PBEsol run on zirconium platinum silicide Zr₂PtSi₂ [#71] finished: DOS within ~0.2 eV of E_F = 0.554 states/eV per atom, arithmetic mean of the Voigt and Reuss shear moduli = 104.4 GPa, Young's modulus E in the Hill approximation = 261.9 GPa, Voigt-Reuss-Hill Poisson ratio ν_VRH = 0.254, longitudinal sound velocity v_l (polycrystalline) = 6.046 km s⁻¹, aggregate shear-wave velocity V_S = 3.470 km s⁻¹
BEEF-vdW run on PtNi3 [R-3m], (10-10) surface, 6.8 Å film finished: DOS within ~0.2 eV of E_F = 1.680 states/eV per atom, degree of spin polarisation around E_F = -74.73 %, highest spin moment of any atom = 0.815 μB
HSE12s run on Zr-Rh-Au compound Zr₂RhAu₆ [#12], (001) surface plane, 12.5 Å thick film finished: DOS within ~0.2 eV of E_F = 0.441 states/eV per atom
r²SCAN run on Mg-Pd-In compound Mg₃Pd₂In [#123] finished: DOS within ~0.2 eV of E_F = 0.308 states/eV per atom
HSE06 run on AuCu5Sn6 [R-3], (11-20) surface, 10.8 Å film finished: DOS within ~0.2 eV of E_F = 0.333 states/eV per atom
HSEsol run on LaGa3 [C2/m] finished: DOS within ~0.2 eV of E_F = 0.166 states/eV per atom
PBEsol run on Sc2NiIn [P4/mmm], (110) surface, 9.0 Å film finished: DOS within ~0.2 eV of E_F = 0.668 states/eV per atom
PBEsol run on Zr-Al compound Zr₅Al₃ [#140], (101) surface plane, 12.0 Å thick film finished: DOS within ~0.2 eV of E_F = 1.236 states/eV per atom